Compound & Space group & Method & Remark & Result \\
\hline
Cu2VO5 & C2/m & r2SCAN meta-GGA & - & largest atomic moment 0.80 μB; magnetisation 0.00 T; lead of parallel spins over the best other order -20 meV per magnetic atom \\
Ba₂Sm₂ZnNiMnFeO₁₀ & P-4m2, no. 115 & r2SCANh & 4f moments left out & largest atomic moment 3.73 μB; lead of parallel spins over the best other order -90 meV per magnetic atom \\